Calculated properties

Within DFT (PBEsol), Sr2AgMg (P21/m) (remark: without LO-TO splitting) is found to have an ω_max(Γ) of 197 cm-1. Within EAM (force field), Co3Cu2Ni (C2/m) (remark: without LO-TO splitting) is found to have an ω_max(Γ) of 307 cm-1.